DFT results

- initially bare rutile TiO2(110), after replacing 3.5 O per nm² by S, 1.15 nm² surface cell: r2SCAN+rVV10 (remark: sensitive to the slab's thickness) valence band edge of the top half of the slab, referenced to the vacuum level -6.92 eV, LUMO level of the upper half of the slab relative to vacuum -5.53 eV
- 4H-SiC(0001), with one H on each top Si atom, after replacing 6.1 H per nm² by Br, 0.98 nm² cell: r2SCAN+rVV10 (remark: on the hexagonally stacked one of this polytype's two terraces; this method missed its lab check on level shifts) valence band edge of the top half of the slab, referenced to the vacuum level -6.67 eV, LUMO level of the upper half of the slab relative to vacuum -3.82 eV
- HCl-exposed β-Si₃N₄(101̄0) with 4.5 NH₂/nm² and 4.5 NH/nm², after 0.8 HCl/nm² had adsorbed, 1.32 nm² surface cell: HSE06//r2SCAN+rVV10 valence band edge of the top half of the slab, referenced to the vacuum level -5.68 eV, LUMO level of the upper half of the slab relative to vacuum -1.02 eV
- restructured fluorinated hexagonal-La₂O₃(0001) slab with F, after exchanging 3.3 O per nm² for 2 F each, 1.20 nm² surface cell: HSE06//r2SCAN+rVV10 (remark: a rebuilt layer, which a real surface needn't reach; the slab may be too thin) valence band edge of the top half of the slab, referenced to the vacuum level -7.21 eV, LUMO level of the upper half of the slab relative to vacuum -0.97 eV
- hydroxylated m-ZrO₂(001) [7.5 bridging OH nm⁻²], 1.07 nm² surface cell: HSE06//r2SCAN+rVV10 valence band edge of the top half of the slab, referenced to the vacuum level -7.84 eV, LUMO level of the upper half of the slab relative to vacuum -2.32 eV
- bare GaAs(110) following chlorine adsorption, 17.7 × 10¹⁴ cm⁻² Cl added, 1.35 nm² surface cell: r2SCAN+rVV10 (remark: a rebuilt layer, which a real surface needn't reach; this method missed its lab check on level shifts) valence band edge of the top half of the slab, referenced to the vacuum level -7.12 eV, LUMO level of the upper half of the slab relative to vacuum -5.78 eV
- surface formed by adsorbing HF on bare rutile SnO₂(110) at an areal density of 7.0 nm⁻², 1.29 nm² surface cell: HSE06//r2SCAN+rVV10 (remark: sensitive to the slab's thickness) valence band edge of the top half of the slab, referenced to the vacuum level -9.75 eV, LUMO level of the upper half of the slab relative to vacuum -5.85 eV
- initially bare InP(110), after adsorbing 24.5 O per nm², 1.47 nm² cell: r2SCAN+rVV10 (remark: a rebuilt layer, which a real surface needn't reach; this method missed its lab check on level shifts) valence band edge of the top half of the slab, referenced to the vacuum level -7.24 eV, LUMO level of the upper half of the slab relative to vacuum -5.65 eV
- clean (2×2) adatom-reconstructed Si(111) surface, with rest atoms, after uptake of 10.4 H atoms/nm², 1.53 nm² surface cell: r2SCAN+rVV10 (remark: a rebuilt layer, which a real surface needn't reach; this method missed its lab check on level shifts) valence band edge of the top half of the slab, referenced to the vacuum level -4.91 eV, LUMO level of the upper half of the slab relative to vacuum -3.63 eV
- initially bare Ge(100), with buckled dimers (p(2×2)), after adsorbing 0.8 S per nm², 1.28 nm² cell: HSE06//r2SCAN+rVV10 (remark: r2SCAN+rVV10 missed its lab check on level shifts) valence band edge of the top half of the slab, referenced to the vacuum level -5.36 eV, LUMO level of the upper half of the slab relative to vacuum -4.53 eV
- initially clean w-ZnO(101̄0) with 6.0 × 10¹⁴ adsorbed H atoms/cm², 1.34 nm² surface cell: HSE06//r2SCAN+rVV10 valence band edge of the top half of the slab, referenced to the vacuum level -7.43 eV, LUMO level of the upper half of the slab relative to vacuum -4.55 eV
- bixbyite Y₂O₃(111), initially bare, in which S has replaced 6.2 O nm⁻², 1.94 nm² surface cell: r2SCAN+rVV10 (remark: a rebuilt layer, which a real surface needn't reach) valence band edge of the top half of the slab, referenced to the vacuum level -6.62 eV, LUMO level of the upper half of the slab relative to vacuum -3.78 eV